According to HSE06-D3(BJ)//r²SCAN+rVV10, the reaction CBr4(g) → CBr3* + Br* (dissociative adsorption; CBr3 goes to the In atom and Br to the As atom) at two bonded surface atoms (bare In and bare As) on clean InAs (110) facet (periodic surface cell, 1.57 nm²) (remark: not checked against measurements; other bonds change too) has a reaction energy ΔE, separated reactants → product of -1.03 eV.

According to RPBE//rev-vdW-DF2, the reaction Rh(EtCp)* + O* → Rh(cyclo[C(CHCH3)CHCHCHCH])* + OH* on Rh(100) (remark: this method puts whole depositions too far uphill; an adsorbate's ring lies on the surface, and has nearly left its metal) has an energy of reaction with all species adsorbed separately of 0.00 eV.

According to rev-vdW-DF2, the reaction Ni(CH3CH(CH3)NCHCHNC(CH3)CH3)* → Ni* + CH3CH(CH3)NCHCHNC(CH3)CH3* on Ni/Si-terminated NiSi(010) (axes b < a < c) (remark: this method puts whole depositions too far uphill) has an energy of reaction with all species adsorbed separately of -0.11 eV.

According to r²SCAN+rVV10//rev-vdW-DF2, the reaction BH3* → BH2* + H* on Ir(111) precovered with 7.8 Cl per nm² (1.03 nm² cell) (remark: not checked against measurements; the layer rearranges into a higher form than its reference, and a lower one may exist; an adsorbed state may be short-lived; the search may have missed a lower arrangement of the layer) has an energy of reaction with all species adsorbed separately of 0.12 eV.

At the rev-vdW-DF2//r²SCAN+rVV10 level, the reaction Si2H6(g) → SiH3* + SiH3* (dissociative adsorption; SiH3 goes to the N atom and SiH3 to the Al atom) at two bonded surface atoms (bare Al and bare N) on clean (101̄0) AlN (slab area 1.23 nm² per cell) (remark: not checked against measurements; other bonds change too) shows a product energy relative to the isolated reactants of -2.64 eV.

At the r²SCAN+rVV10//rev-vdW-DF2 level, loss of one H atom from adsorbed CH₃CH(CH₃)NCH to the surface, forming CH₃C(CH₃)NCH* and H*, on Al-terminated NiAl(100) (remark: not checked against measurements) shows an energy of reaction with all species adsorbed separately of 0.53 eV.

At the rev-vdW-DF2//r²SCAN+rVV10 level, the etch step (*Ge)2(*GeH)Ge(OH) + HBr(g) → (*Ge)2GeBr(OH) + *GeH2 (HBr breaking the Ge-Ge dimer bond) on germanium (100)-(2×1) surface whose dimers each carry one OH and one H, with OH always on the same side of the row (at the Ge whose 2.51 Å bond ruptures, initially bound to O at 1.80 Å and to Ge at 2.44, 2.45 and 2.51 Å, lateral cell area 1.28 nm²) (remark: not checked against measurements) shows a ΔE (separated reactants → product) of -0.81 eV.

According to rev-vdW-DF2, loss of one O atom from adsorbed HCO to the surface, forming CH* and O*, on Al-terminated Ni₂Al₃(101̄1) (remark: not checked against measurements) has an energy of reaction with all species adsorbed separately of -2.01 eV.

According to r²SCAN+rVV10//rev-vdW-DF2, the loss of one Cl atom from adsorbed SiCl₃OCH(CH₃)₂ to the Si/Ti-terminated Ti₅Si₃(0001) surface, leaving SiCl₂OCH(CH₃)₂* and Cl* (remark: not checked against measurements; run without spin, with rev-vdW-DF2's change with spin added; the program warned about an electronic state) has an energy of reaction with all species adsorbed separately of -2.49 eV.

According to RPBE//r²SCAN+rVV10, the reaction F* + H* → HF(g) (recombinative desorption) at two top atoms that face each other across a trough (Si-F and Ge-H) on otherwise H-covered Si(110) (1.25 nm² cell) (remark: not checked against measurements) has a ΔE_rxn (separated products) of 2.58 eV, a reaction energy, final state = products on the surface before desorption of 2.57 eV and an energy needed to release the adsorbed product into the gas phase of 0.01 eV.

At the rev-vdW-DF2 on r²SCAN+rVV10 geometries level, the reaction Ge-Se + HCl → Ge-Cl + H-Se of one molecule with one Ge-Se bond in amorphous GeSe2 (at one 2.44 Å bond picked for a low transition state, with the attacked Ge bonded to 2 Se, and the leaving Se to 2 Ge at an angle of 94° to the bond) (remark: the same calculation in r2SCAN+rVV10 missed its lab check on reaction energies; a learned potential made the glass; the attacked bond doesn't fully break) shows an energy of reaction from the separated gas molecule and glass, negative when energetically favored of -0.05 eV.

According to r²SCAN+rVV10, the reaction Si-Si + NH3 → Si-NH2 + H-Si of one molecule with one Si-Si bond in Si-rich a-SiN:H with 13 at.% H (Si₅₂N₅₆H₁₆ model) (one typical site, d(Si–Si) = 2.34 Å, attacked Si bound to 3 N + 1 Si, leaving Si to 2 N + 2 Si, ∠(attacked–leaving–neighbor) = 98°, 118°, 121°) (remark: this method missed its lab check on reaction energies; the glass is a bond-switching model; other bonds change too) has an energy of reaction from the separated gas molecule and glass, negative when energetically favored of 1.07 eV.

At the RPBE//r²SCAN+rVV10 level, the reaction Ru(dmbd)(CO)3 → Ru(dmbd)(CO)2* + CO* (dissociative adsorption; dmbd = 2,3-dimethylbutadiene) on bare Ta(110) surface (periodic surface cell, 1.23 nm²) (remark: not checked against measurements) shows an energy of the product at the best site found, relative to the separated reactants of -4.81 eV.

According to rev-vdW-DF2, the reaction H2* → 2 H* on Ni-terminated δ-Ni2Si(100) (axes b < a < c) precovered with 5.7 Cl per nm² (1.05 nm² cell) (remark: not checked against measurements) has an energy of reaction with all species adsorbed separately of -0.01 eV.

According to optB88-vdW//rev-vdW-DF2, the loss of one H atom from adsorbed CH₃C(CH₂)CH₃ to the Al/Ru-terminated RuAl(110) surface, leaving CH₃C(CH₂)CH₂* and H* (remark: not checked against measurements) has an energy of reaction with all species adsorbed separately of -0.37 eV.

According to rev-vdW-DF2//r²SCAN+rVV10, the etch step (*Si)2(*SiCl)SnCl + Cl2(g) → (*Si)2SnCl2 + *SiCl2 (Cl2 breaking the Sn-Si dimer bond; Sn in place of the reacting Si atom) on (2×1) Si(100) with one chlorine atom chemisorbed on each atom of the surface dimers (supercell cross-section 1.18 nm²) (remark: not checked against measurements; other bonds change too; the product isn't quite the equation's) has a ΔE (separated reactants → product) of -1.90 eV.